First-principles data

FeZn2 [I4/mmm], spins up-up-down by PBEsol -> average nearest-neighbour interatomic distance 2.573 Å
tetragonal Al2Pd5Lu [I4/mmm, #139], on the lattice of NpPd5Al2 by PBEsol -> average nearest-neighbour interatomic distance 2.651 Å, ⟨dNN⟩ (Lu site, 12-fold coordination) 2.935 Å
tetragonal Hg2Pb3S3Te2 [I-4m2, #119], on the lattice of Cd3Hg2S3Te2 by HSE06 -> average nearest-neighbour interatomic distance 2.605 Å, ⟨dNN⟩ (Pb site, 4-fold coordination) 2.751 Å
orthorhombic MnMg3O4 [Pmmm, #47], +1.6% biaxial strain in the (010) plane, other dimensions held by PBEsol -> average nearest-neighbour interatomic distance 2.124 Å, shortest center-to-vertex distance in the Mn coordination polyhedron 2.129 Å, largest Mn–ligand distance in the first coordination shell 2.216 Å
Si2Te3 [P-31m], +1.5% shear strain between [1-100] and [11-20] by r2SCAN+rVV10 -> average nearest-neighbour interatomic distance 2.533 Å, shortest center-to-vertex distance in the Si coordination polyhedron 2.286 Å, largest Si–ligand distance in the first coordination shell 2.860 Å
trigonal PbCd5S3Se3 [P3m1, #156], on the lattice of Cd5HgS3Se3 by r2SCAN -> average nearest-neighbour interatomic distance 2.561 Å, ⟨dNN⟩ (Pb site, 4-fold coordination) 2.813 Å
CsKAu2Cl8 [C2], +4.5% shear strain between [010] and [001] by HSE06 -> average nearest-neighbour interatomic distance 2.487 Å, shortest center-to-vertex distance in the Cs coordination polyhedron 3.576 Å, largest Cs–ligand distance in the first coordination shell 3.761 Å
Mg2RhIn [Cmcm], +1.2% shear strain between [001] and [010] by r2SCAN -> average nearest-neighbour interatomic distance 2.816 Å, shortest center-to-vertex distance in the Mg coordination polyhedron 2.780 Å, largest Mg–ligand distance in the first coordination shell 3.066 Å
monoclinic Al2In2BP5 [Cm, #8], +2.4% biaxial strain in the (010) plane, other dimensions held by HSE06 -> average nearest-neighbour interatomic distance 2.286 Å, shortest center-to-vertex distance in the B coordination polyhedron 2.018 Å, largest B–ligand distance in the first coordination shell 2.215 Å
orthorhombic ZrHf5C2P2 [Amm2, #38], +3% biaxial strain in the (100) plane, other dimensions held by r2SCAN -> average nearest-neighbour interatomic distance 2.380 Å, shortest center-to-vertex distance in the C coordination polyhedron 2.256 Å, largest C–ligand distance in the first coordination shell 2.350 Å
Cu4STe3 [P4mm], on the lattice of Fe4STe3 by r2SCAN+rVV10 -> average nearest-neighbour interatomic distance 2.474 Å, average distance from the Cu site to its first coordination shell 2.525 Å
PtHgF6 [R-3], on the lattice of NiHgF6 by r2SCAN -> average nearest-neighbour interatomic distance 1.980 Å, ⟨dNN⟩ (Pt site, 6-fold coordination) 1.937 Å
hexagonal Co5Ca [P6/mmm, #191], +2.4% shear strain between [11-20] and [1-100] by PBEsol -> average nearest-neighbour interatomic distance 2.458 Å, shortest center-to-vertex distance in the Ca coordination polyhedron 2.796 Å, largest Ca–ligand distance in the first coordination shell 3.133 Å
tetragonal AlPtFe2C [P4/mmm, #123], on the lattice of Fe2NiAlC by PBEsol -> average nearest-neighbour interatomic distance 2.009 Å, ⟨dNN⟩ (Pt site, 2-fold coordination) 1.868 Å
tetragonal digallium pentatelluride [I4/m, #87], +2.25% shear strain between [001] and [100] by HSE06 -> average nearest-neighbour interatomic distance 2.698 Å, shortest center-to-vertex distance in the Ga coordination polyhedron 2.645 Å, largest Ga–ligand distance in the first coordination shell 2.650 Å
orthorhombic AlZr3O [Cmcm, #63], +1.5% biaxial strain in the (001) plane, other dimensions held by r2SCAN -> average nearest-neighbour interatomic distance 2.425 Å, shortest center-to-vertex distance in the Al coordination polyhedron 2.854 Å, largest Al–ligand distance in the first coordination shell 2.945 Å
orthorhombic Ni3Fe8Mn [Pmmm, #47], on the lattice of MnFe8Pd3 by PBEsol -> average nearest-neighbour interatomic distance 2.519 Å, ⟨dNN⟩ (Ni site, 14-fold coordination) 2.704 Å
trigonal CdPb5Se3Te3 [P3m1, #156], on the lattice of Pb5ZnSe3Te3 by HSE06 -> average nearest-neighbour interatomic distance 3.091 Å, ⟨dNN⟩ (Cd site, 6-fold coordination) 2.993 Å
orthorhombic Pt6CoW [Fmmm, #69], on the lattice of WCoNi6 by PBEsol -> average nearest-neighbour interatomic distance 2.432 Å, ⟨dNN⟩ (Pt site, 12-fold coordination) 2.494 Å
AgTlTe2 [I-42d], on the lattice of AgInTe2 by r2SCAN -> average nearest-neighbour interatomic distance 2.779 Å, ⟨dNN⟩ (Tl site, 4-fold coordination) 2.867 Å
tetragonal SnNa2MgSe4 [I-4, #82], on the lattice of MgAg2SnSe4 by r2SCAN -> average nearest-neighbour interatomic distance 2.560 Å, ⟨dNN⟩ (Na site, 4-fold coordination) 2.722 Å
tetragonal GaAgCuBO4 [I-4, #82], on the lattice of NaAgGaBO4 by r2SCAN -> average nearest-neighbour interatomic distance 1.751 Å, ⟨dNN⟩ (Cu site, 4-fold coordination) 2.201 Å
monoclinic C8H8Br4 [P2_1/c, #14], +2.25% biaxial strain in the (001) plane, other dimensions held by HSE06+D3 -> average nearest-neighbour interatomic distance 1.298 Å, shortest center-to-vertex distance in the H coordination polyhedron 1.088 Å, largest H–ligand distance in the first coordination shell 1.097 Å
InAl3As3P [Amm2], +3% shear strain between [100] and [001] by HSE06 -> average nearest-neighbour interatomic distance 2.451 Å, shortest center-to-vertex distance in the In coordination polyhedron 2.557 Å, largest In–ligand distance in the first coordination shell 2.583 Å
tetragonal MgRbAs [P4/nmm, #129], on the lattice of RbMgSb by HSE06 -> average nearest-neighbour interatomic distance 3.109 Å, ⟨dNN⟩ (As site, 4-fold coordination) 2.798 Å
cubic Co6Hf2B [Fm-3m, #225], +1.5% biaxial strain in the (001) plane, other dimensions held by PBEsol -> average nearest-neighbour interatomic distance 2.109 Å, shortest center-to-vertex distance in the B coordination polyhedron 1.948 Å, largest B–ligand distance in the first coordination shell 1.961 Å
tetragonal CoRuSi [P4/nmm, #129], +3% biaxial strain in the (001) plane, other dimensions held by PBEsol -> average nearest-neighbour interatomic distance 2.343 Å, shortest center-to-vertex distance in the Co coordination polyhedron 2.335 Å, largest Co–ligand distance in the first coordination shell 2.673 Å
trigonal Sb4TeSe3Cl4 [P3m1, #156], on the lattice of Sb4TeSe3Br4 by HSE06+D3 -> average nearest-neighbour interatomic distance 2.662 Å, ⟨dNN⟩ (Cl site, 3-fold coordination) 2.919 Å
trigonal LaCaNaBr6 [P3, #143], on the lattice of NaSrLaBr6 by HSE06 -> average nearest-neighbour interatomic distance 3.107 Å, ⟨dNN⟩ (Ca site, 9-fold coordination) 3.192 Å
tetragonal cupric oxide [P4_2/mmc, #131], +4.5% shear strain between [001] and [100] by r2SCAN -> average nearest-neighbour interatomic distance 1.934 Å, shortest center-to-vertex distance in the O coordination polyhedron 1.933 Å, largest O–ligand distance in the first coordination shell 1.942 Å
KNaLiAg3P2 [R3m], on the lattice of KNaLiAu3P2 by r2SCAN -> average nearest-neighbour interatomic distance 2.603 Å, ⟨dNN⟩ (Ag site, 2-fold coordination) 2.426 Å
TlI-type tin monosulfide, +1.6% uniaxial strain along [010], other dimensions held by r2SCAN+rVV10 -> average nearest-neighbour interatomic distance 2.579 Å, shortest center-to-vertex distance in the Sn coordination polyhedron 2.579 Å, largest Sn–ligand distance in the first coordination shell 2.894 Å